DFT results

Compound  System  Method  Remark  Ru 3d5/2 binding energy (referenced to the Fermi level, calibrated to one measured line) [eV]  XPS chemical shift of Ru 3d5/2 from the substrate component [eV]
bare Ru(0001)  surface Ru atom (bonded to 9 Ru, and to 2 O of the adsorbate; 0.1 Å above the adsorbate-free surface's top heavy atom; one of 2 alike) beside reacted O3 (split into 3 × O (on Ru)), coverage 0.99 per nm²  RPBE ΔSCF on r2SCAN+rVV10 geometries  other products may be lower  280.24  0.24